DFT results

crystal & symmetry & method & result \\
\hline
FeNi2Pd9 & P4/mmm & r²SCAN & average Fe Bader charge 0.86 e; average Ni Bader charge 0.35 e; average Pd Bader charge -0.17 e \\
Zr6WRh5 & Immm & r²SCAN & average Zr Bader charge 1.51 e; average W Bader charge -1.32 e; average Rh Bader charge -1.55 e \\
Y6NiIr & Pmc21 & r²SCAN & average Y Bader charge 0.96 e; average Ni Bader charge -2.62 e; average Ir Bader charge -3.15 e \\
Nb2AuGa & P4/mmm & r²SCAN & average Nb Bader charge 0.80 e; average Au Bader charge -1.41 e; average Ga Bader charge -0.20 e \\
Co4NiGa5 & P4/mmm & r²SCAN & average Co Bader charge -0.32 e; average Ni Bader charge -0.35 e; average Ga Bader charge 0.33 e \\
CaNi2As2 & I4/mmm & r²SCAN & average Ca Bader charge 1.41 e; average Ni Bader charge -0.06 e; average As Bader charge -0.65 e \\
Ba2CuTeS5 & Cmc21 & r2SCAN+rVV10 & average Ba Bader charge 1.48 e; average Cu Bader charge 0.62 e; average Te Bader charge 1.22 e; average S Bader charge -0.96 e \\
Fe(SeO4)F & P-1 & r2SCAN+U & average Fe Bader charge 2.10 e; average Se Bader charge 3.04 e; average O Bader charge -1.10 e; average F Bader charge -0.73 e \\